Crystal	Symmetry	Functional	Result
SnY2Te	I41/amd, No. 141	r²SCAN+rVV10	bulk modulus B0 60 GPa
CuAu-type In0.5Ga0.5As	-	HSEsol	E_f -0.37 eV/atom